Compound & Method & Remark & Result \\
\hline
P-1 HfZrO4(101) on P4/mmm TiAl(001), which rearranged & r²SCAN+rVV10 & an idealized interface; this method failed its lab check & inverse interface capacitance 1/C$_{i}$ (ions relaxed) -0.5 m²/F; relaxed-ion EOT penalty -0.2 Å \\
Y3Ge5 on c-BN(001) & r²SCAN with HSE06 band edges & this method failed its lab check & Φ$_{Bn}$ 3.56 eV; Φ$_{Bp}$ 2.23 eV \\